Computed values

compound	symmetry	case	functional	remark	result
W0.75Pt0.25Se2	P63/mmc	random alloy	r2SCAN+rVV10	The cell didn't keep the structure that is given, since its atoms lie 0.35 Å (rms) from their sites, so its values are those of a distorted form	cell volume per atom 21.8 Å^3/atom
Co3V2O8	Cmc2_1	-	r2SCAN+U	-	heat of formation -1.92 eV/atom